formula, space group, case, method, remark, result
HInO2, Pmn21, "(100) surface, 8.2 Å film", GGA-PBEsol, -, distance between the top and bottom atomic planes of the slab 6.857 Å; minimum distance between any two atoms 1.058 Å
(100) PbFCl-type barium hydride chloride surface, -, 8.8 Å thin film, GGA-PBE, -, distance between the top and bottom atomic planes of the slab 6.700 Å; minimum distance between any two atoms 2.551 Å
(100) zirconium cobalt trihydride surface, No. 63, 7.1 Å thin film, GGA-PBE, -, distance between the top and bottom atomic planes of the slab 5.791 Å; minimum distance between any two atoms 1.605 Å
(111) fluorite-type titanium(II) hydride surface, -, 12.8 Å thin film, GGA-PBE, -, distance between the top and bottom atomic planes of the slab 11.99 Å; minimum distance between any two atoms 1.895 Å
(100) α-calcium dihydride surface, -, 8.9 Å thin film, GGA-PBE, -, distance between the top and bottom atomic planes of the slab 7.960 Å; minimum distance between any two atoms 2.173 Å
(110) OsCaSrH₆ surface, No. 216, 10.4 Å thin film, r²SCAN, -, distance between the top and bottom atomic planes of the slab 10.06 Å; minimum distance between any two atoms 1.717 Å
(001) MgK₂H₂F₂ surface, No. 139, 6.6 Å thin film, GGA-PBEsol, -, distance between the top and bottom atomic planes of the slab 3.996 Å; minimum distance between any two atoms 1.998 Å
(110) sodium hydride surface, No. 225, 6.8 Å thin film, r²SCAN, -, distance between the top and bottom atomic planes of the slab 4.931 Å; minimum distance between any two atoms 2.278 Å
(11-20) SnNiLaH₂ surface, No. 194, 4.4 Å thin film, GGA-PBE, -, distance between the top and bottom atomic planes of the slab 2.937 Å; minimum distance between any two atoms 1.590 Å
(10-10) Li₂HCl surface, No. 166, 6.7 Å thin film, GGA-PBEsol, -, distance between the top and bottom atomic planes of the slab 5.621 Å; minimum distance between any two atoms 1.772 Å
BaTlSiH, P3m1, "(11-20) surface, 6.8 Å film", GGA-PBEsol, -, distance between the top and bottom atomic planes of the slab 6.727 Å; minimum distance between any two atoms 1.851 Å
(100) La₄N₂S₃ surface, No. 58, 6.8 Å thin film, GGA-PBE, "doubtful: the cells may differ in a second way, such as a distortion that only some of them made, so their differences needn't come from the stated change", distance between the top and bottom atomic planes of the slab 8.621 Å
(110) ordered Sb₂Se₁.₅Te₁.₅ surface, No. 2, 10.5 Å thin film, GGA-PBEsol, "doubtful: the cells may differ in a second way, such as a distortion that only some of them made, so their differences needn't come from the stated change", distance between the top and bottom atomic planes of the slab 11.88 Å
(11-20) PbHCl surface, No. 194, 7.8 Å thin film, GGA-PBEsol, -, distance between the top and bottom atomic planes of the slab 5.740 Å; minimum distance between any two atoms 1.967 Å
fluorite-type ScH2, Fm-3m, "(110) surface, 6.7 Å film", r²SCAN, -, distance between the top and bottom atomic planes of the slab 5.277 Å; minimum distance between any two atoms 1.936 Å
NiH, Fm-3m, "(001) surface, 5.6 Å film", GGA-PBE, -, distance between the top and bottom atomic planes of the slab 4.048 Å; minimum distance between any two atoms 1.783 Å
(0001) trigonal tellurium surface, No. 152, 11.9 Å thin film, GGA-PBEsol, -, distance between the top and bottom atomic planes of the slab 9.493 Å
LiAlH4, P-43m, "(110) surface, 5.7 Å film", GGA-PBEsol, -, distance between the top and bottom atomic planes of the slab 5.881 Å; minimum distance between any two atoms 1.588 Å
CaHF, F-43m, "(110) surface, 7.6 Å film", GGA-PBEsol, -, distance between the top and bottom atomic planes of the slab 5.877 Å; minimum distance between any two atoms 2.216 Å
(100) La₄N₃H₃ surface, No. 10, 18.0 Å thin film, GGA-PBEsol, -, distance between the top and bottom atomic planes of the slab 16.33 Å; minimum distance between any two atoms 2.160 Å
(110) ytterbium(II) hydride surface, No. 62, 5.9 Å thin film, GGA-PBEsol, -, distance between the top and bottom atomic planes of the slab 5.525 Å; minimum distance between any two atoms 2.107 Å
(010) ordered Na₀.₅Li₀.₅H₂N surface, No. 43, 8.4 Å thin film, GGA-PBEsol, -, distance between the top and bottom atomic planes of the slab 8.613 Å; minimum distance between any two atoms 1.031 Å
(001) Sn₄Pd surface, No. 68, 9.6 Å thin film, GGA-PBEsol, "doubtful: the cells may differ in a second way, such as a distortion that only some of them made, so their differences needn't come from the stated change", distance between the top and bottom atomic planes of the slab 8.559 Å
(100) ordered ZnS₀.₈Te₀.₂ surface, No. 119, 7.8 Å thin film, GGA-PBEsol, "doubtful: the cells may differ in a second way, such as a distortion that only some of them made, so their differences needn't come from the stated change", distance between the top and bottom atomic planes of the slab 6.895 Å